compound & symmetry & theory & result \\
\hline
monoclinic Mg-Cu-Ga compound MgCu2Ga4 & C2/m & DFT-r2SCAN & resistivity times mean free path along worst axis 13.7 ×10⁻¹⁶ Ω m² \\
tetragonal Sr-Ag-In-Ga compound Sr2Ag3InGa4 & P-4m2 & DFT-r2SCAN & resistivity times mean free path along worst axis 26.2 ×10⁻¹⁶ Ω m² \\
SrAgZn3 & Cmcm & DFT-r2SCAN & resistivity times mean free path along worst axis 23.0 ×10⁻¹⁶ Ω m² \\
Cu9Zn2Ga & P4/mmm & DFT-r2SCAN & resistivity times mean free path along worst axis 8.24 ×10⁻¹⁶ Ω m² \\
Sc4Ni13C4 & Cmmm & DFT-r2SCAN & resistivity times mean free path along worst axis 26.4 ×10⁻¹⁶ Ω m² \\
orthorhombic Zr4ON3 & Cmmm & DFT-r2SCAN & resistivity times mean free path along worst axis 14.5 ×10⁻¹⁶ Ω m² \\
La4YS4 & I4/m & r2SCAN+rVV10 & resistivity times mean free path along worst axis 21.9 ×10⁻¹⁶ Ω m² \\
LaNiSi & P-6m2 & DFT-r2SCAN & resistivity times mean free path along worst axis 36.3 ×10⁻¹⁶ Ω m² \\
tetragonal Nb-Ni-Ga compound Nb2Ni9Ga & P4/mmm & DFT-r2SCAN & resistivity times mean free path along worst axis 41.0 ×10⁻¹⁶ Ω m² \\
orthorhombic Nb-Ru-Zn compound Nb5Ru6Zn & Cmmm & DFT-r2SCAN & resistivity times mean free path along worst axis 14.9 ×10⁻¹⁶ Ω m² \\
Ca2Zn3Sn & Fmmm & DFT-r2SCAN & resistivity times mean free path along worst axis 29.5 ×10⁻¹⁶ Ω m² \\
hexagonal Ba-Ag-Ga compound Ba2Ag6Ga3 & P-62m & DFT-r2SCAN & resistivity times mean free path along worst axis 19.7 ×10⁻¹⁶ Ω m² \\
MnAu3 & P4/mmm & DFT-r2SCAN & resistivity times mean free path along worst axis 13.9 ×10⁻¹⁶ Ω m² \\
Ni2RhCu & I4/mmm & DFT-r2SCAN & resistivity times mean free path along worst axis 11.9 ×10⁻¹⁶ Ω m²; spin polarisation of current 19 % \\
hexagonal Ni2AsTe2 & P6_3/mmc & r2SCAN+rVV10 & resistivity times mean free path along worst axis 38.5 ×10⁻¹⁶ Ω m² \\
triclinic Au2Te3Se & P-1 & r2SCAN+rVV10 & resistivity times mean free path along worst axis 22.3 ×10⁻¹⁶ Ω m² \\